Crystal, Space group, System, Method, Remark, Result
Mg2CdZnO4, "Cm, no. 8", -, PBE, -, Debye temperature Θ_D from the average sound velocity 396.5 K
antifluorite Ir2P, -, "(111) facet, 12.9 Å film", PBE, -, work function φ 5.0 eV
Ga2AlAs3, "P1, no. 1", "Ge_Al (site 1 of 2), 1 in 4", PET-OMat-S (machine-learned potential), -, substitution energy E_sub 1.3 eV
GeSiC, C2/m, "Ga substituting for Si, 8.33% Ga", PBE, -, DOS within ~0.4 eV of E_F 0.094 states/eV per atom
HfTe2, "P-3m1, no. 164", -, r²SCAN, -, DOS within ~0.2 eV of E_F 0.231 states/eV per atom; average electron speed at the Fermi level 4.687 10⁵ m/s
HfCoSi, F-43m, -, PET-OMat-S (machine-learned potential), -, bulk modulus 144 GPa
ZrSnS2Se2, "P2/m, no. 10", "P_Se, 25% P", PBE+D3(BJ), doubtful, DOS within ~0.4 eV of E_F 0.351 states/eV per atom
Pb2ZrNbO6, "Fm-3m, no. 225", -, r²SCAN, -, ρ_calc 8.303 g/cm^3; average distance from each atom to its closest neighbor 2.200 Å; a-axis length 8.221 Å; Nb–neighbour distance averaged over the 6 closest atoms 2.012 Å; Zr–neighbour distance averaged over the 6 closest atoms 2.099 Å
InC, "P63/mmc, no. 194", -, revPBE+D3(BJ), -, DOS within ~0.2 eV of E_F 0.444 states/eV per atom; average electron speed at the Fermi level 6.119 10⁵ m/s
GeSiO4, P21, "(001) surface, 7.1 Å film", HSE06@PBE, -, calculated band gap E_g 4.6 eV
HfSnO4, Cmmm, "neutral Sn-on-Hf antisite, 24-atom cell, from the pure elements", revPBE, doubtful: it includes the strain energy of another functional's geometry, formation enthalpy 5.5 eV
Cs4IrCuC4, "P-3m1, no. 164", -, PBE, doubtful: it includes the strain energy of another functional's geometry, formation energy from the elements 0.1 eV/atom
HfSnSi2O8, "Immm, no. 71", -, PBEsol, -, electron effective mass 0.35 mₑ
CaMnCoP2, I-4m2, -, PET-OMat-S (machine-learned potential), -, volume 15 Å³/atom
Ti2NbVSi8, "C222, no. 21", -, PBEsol, -, volume 14 Å³/atom
AlCl3, "C2/m, no. 12", "freestanding sheet, 1 layer", PBE+D4, -, electron affinity (EA) 2.5 eV